{"compound": "Sc5SiSe4", "system": "thin (100)-oriented layer, film thickness ~9 Å, {310}-oriented with respect to the parent cubic axes", "method": "HSE06", "density of states within about 0.2 eV of the Fermi level [states/eV per atom]": 0.369}
{"compound": "Ru2ZnO6(1 0 1)", "space_group": "P4_2/mnm", "system": "d_slab = 8.1 Å", "method": "TM", "density of states within about 0.2 eV of the Fermi level [states/eV per atom]": 0.525}
{"compound": "Ti3SiO", "space_group": "Cmcm", "method": "GGA-PBEsol", "density of states within about 0.2 eV of the Fermi level [states/eV per atom]": 0.486, "shear modulus (Hill average) [GPa]": 96.67, "Young's modulus (Hill average) [GPa]": 247.1, "Poisson's ratio (Hill average)": 0.278, "longitudinal speed of sound in a polycrystal [km/s]": 8.003, "transverse speed of sound in a polycrystal [km/s]": 4.437}
{"compound": "HfNb2CN2(1 1 0)", "space_group": "I4mm", "system": "d_slab = 8.9 Å", "method": "HSE06", "density of states within about 0.2 eV of the Fermi level [states/eV per atom]": 0.232}
{"compound": "TiAu3Zn2", "space_group": "P4/mmm", "method": "PBEsol+SOC", "density of states within about 0.2 eV of the Fermi level [states/eV per atom]": 0.524, "largest spin moment on one atom [μB]": 0.569, "largest orbital moment on one atom, in size [μB]": 0.016}
{"compound": "IrRhAl4", "space_group": "C2/m", "method": "vdW-DF3-opt2", "density of states within about 0.2 eV of the Fermi level [states/eV per atom]": 0.223}
{"compound": "Mg3La3Ir2Au", "space_group": "P-62m", "method": "r2SCAN+SOC", "density of states within about 0.2 eV of the Fermi level [states/eV per atom]": 0.670}
{"compound": "CaPdPtGe2(1 0 0)", "space_group": "P4/nmm", "system": "d_slab = 6.5 Å", "method": "LDA", "remark": "doubtful", "density of states within about 0.2 eV of the Fermi level [states/eV per atom]": 0.577}
{"compound": "Ge2Si7C", "space_group": "R3m", "method": "vdW-DF", "density of states within about 0.2 eV of the Fermi level [states/eV per atom]": 0.046}
{"compound": "SrMgPdAg(11-20)", "space_group": "R3m", "system": "d_slab = 9.2 Å", "method": "HISS+SOC", "remark": "doubtful", "density of states within about 0.2 eV of the Fermi level [states/eV per atom]": 0.409}
{"compound": "CoPtNiAl(11-20)", "space_group": "R3m", "system": "d_slab = 8.1 Å", "method": "r²SCAN", "density of states within about 0.2 eV of the Fermi level [states/eV per atom]": 0.726, "spin polarisation near the Fermi level [%]": -54.87, "largest spin moment on one atom [μB]": 1.851}
{"compound": "Hf4FePt", "space_group": "P4/mcc", "system": "(101) surface, 8.3 Å film", "method": "r2SCAN+rVV10", "density of states within about 0.2 eV of the Fermi level [states/eV per atom]": 0.982}